DFT results

r2SCAN predicts that Hf2Ir2Sn (P4/mbm) has a closest Hf–Ir contact distance of 2.75 Å and a closest Ir–Sn contact distance of 3.01 Å. r2SCAN predicts that La₃Ir₅Al₆ (Pmmn) has a closest Ir–Al contact distance of 2.52 Å and a closest La–Ir contact distance of 3.05 Å. r2SCAN gives Na₄Tl₃AgO₈ (C2/m) a closest Ag–O contact distance of 2.04 Å, a closest Tl–O contact distance of 2.20 Å and a closest Na–O contact distance of 2.25 Å. r2SCAN+rVV10 predicts that C₂H₈Fe₂N₈O₇S₄ (P1̄) has a S–S nearest-neighbor distance of 2.13 Å.